When a Zn atom (bonded to 3 O; to 4 O without the defect; 2.79 Å from the defect) at an O vacancy holding one H (charge -1; as H on metal; the missing O was bonded to 1 In and 2 Zn; nearest metals Zn at 1.9 Å, In at 2.4 Å, Zn at 2.8 Å, Ga at 3.2 Å and Ga at 3.4 Å) in low-density a-InGaZnO4 model with ρ = 5.24 g·cm⁻³ is calculated with r2SCAN meta-GGA (remark: such values missed their lab check; a learned potential made the glass; metals trap two of the electrons, and in HSE06 such forms are almost never as stable as charge +1), the C_Q(⁶⁷Zn) is 52.1 MHz and the electric field gradient asymmetry parameter is 0.11.